Computed values

According to GGA-PBEsol, the MgScGe2 (010) surface (No. 38) (thickness t = 6.1 Å) has a workfunction of 4.1 eV.

According to DFT-LDA, the (110) surface of NbP (I41md) (7.1 Å film) has a workfunction of 4.3 eV.